{"formula": "tetragonal MoPr2O6", "sg": "I41/acd, No. 142", "case": "temperature: 1600", "xc": "PET-OMat corrected by r²SCAN, by classical dynamics", "linear thermal expansivity α averaged over 300–1600 K in molecular dynamics with a DFT-corrected ML force field [ppm/K]": 13.9}